- GaAu2Gd2Sb (space group #187): SevenNet-0 (machine-learned potential) bulk modulus K 73 GPa
- AlGa2As3 (space group #44), +0.8% biaxial strain in the (001) plane: PBEsol cell parameter a 4.059 angstrom, b 12.17 angstrom, c-axis length 5.636 angstrom, calculated density 4.666 g/cm3, mean nearest-neighbor separation 2.467 angstrom, minimum first-shell coordination distance d_min of Al 2.465 angstrom
- Mo4SSe3Te4 (space group #156): optB88-vdW (remark: doubtful: it includes the strain energy of another functional's geometry) formation enthalpy -0.44 eV/atom
- Al3PAs2 (space group P3m1): r2SCAN+rVV10 directional harmonic mean hole mass ⟨1/mh*⟩⁻¹ 0.299 m0, modulus of rigidity (Hill average) 46.70 GPa, Young's modulus (Voigt–Reuss–Hill average) 117.8 GPa, C11 153.5 GPa, C12 51.21 GPa